{"compound": "In5IrTh", "space_group": "P4/mmm, No. 123", "method": "PBEsol", "ωln [meV]": 10.7, "clean-limit London penetration depth [nm]": 46, "coherence length ξ of the defect-free superconductor [nm]": 5175, "product λ⟨ω²⟩ of EPC constant and mean square phonon frequency [meV²]": 59}
{"compound": "half-Heusler ScNiBi", "space_group": "F-43m", "method": "HSE06", "computed lowest direct bandgap [eV]": 1.30}